Computed values

crystal  case  theory  remark  result
gas-phase dissociative electron attachment e⁻ + SeH(OMe) → SeH⁻ + OCH3  -  PBE0-D3(BJ)//ωB97X-D3(BJ)  not checked against measurements  thermochemical reaction threshold ΔE(0 K) -0.08 eV
polar o-Hf₀.₅Zr₀.₅O₂ co-doped with cation-site V (6.25%) and anion-site N (3.12%)  zero stress, single Hf₁₅Zr₁₅V₂O₆₂N₂ SQS cell, homogeneous polarization switching with polar and spacer layers interchanged  r2SCAN  the same calculation in r2SCAN+rVV10 missed its lab check; another path to the same state is lower; real films switch at far lower fields  intrinsic coercive field from max. dE/dP along the path, forward switching 9.8 MV/cm; Ec (intrinsic, max. path slope, backward) 7.5 MV/cm